tetragonal Pd-Pt-Cu compound Pd₂PtCu₅ (space group No. 139)
functional: r2SCAN
bulk modulus: 181 GPa

orthorhombic La₂GeN (space group No. 63)
functional: r2SCAN
bulk modulus: 77 GPa

triclinic barium gold fluoride (BaAu₂F₁₂) (space group No. 1)
functional: r²SCAN+rVV10
bulk modulus: 20 GPa

tetragonal Mg-Ag compound Mg₅Ag₃ (space group No. 139)
functional: r2SCAN
bulk modulus: 60 GPa